Calculations on the recoil ejection of Cl from the surface of initially adsorbate-free TiN(100) slab with Cl added at an areal density of 1.4 nm⁻² (one trajectory with 4.477 eV imparted along the outward normal to the topmost atom, Cl, held to the surface by 1 Cl-Ti bond, 0.71 nm² surface cell at 0 K) with r2SCAN molecular dynamics (remark: the fragment may still share charge with the slab where its flight was stopped) yield a force on Cl at 10.5 fs (positive back toward the surface) of 1.75 eV/Å, a force on Cl at 22.88 fs (positive back toward the surface) of 1.56 eV/Å, a force on Cl at 37.06 fs (positive back toward the surface) of 1.09 eV/Å, a force on Cl at 50.33 fs (positive back toward the surface) of 0.69 eV/Å and a force on Cl at 67.17 fs (positive back toward the surface) of 0.33 eV/Å.
With r2SCAN molecular dynamics, we obtain for the recoil ejection of Cl from the surface of clean Si(100)-p(2×2) buckled-dimer surface after addition of 13.5 Cl atoms per nm² (one trajectory with 5.748 eV imparted along the outward normal to the topmost atom, Cl, held to the surface by 1 Cl-Si bond, 1.18 nm² surface cell at 0 K) a force on Cl at 9.63 fs (positive back toward the surface) of 2.90 eV/Å, a force on Cl at 21.14 fs (positive back toward the surface) of 2.61 eV/Å, a force on Cl at 35.3 fs (positive back toward the surface) of 2.04 eV/Å, a force on Cl at 50.11 fs (positive back toward the surface) of 1.63 eV/Å, a force on Cl at 72.48 fs (positive back toward the surface) of 0.77 eV/Å and a force on Cl at 104.28 fs (positive back toward the surface) of 0.28 eV/Å.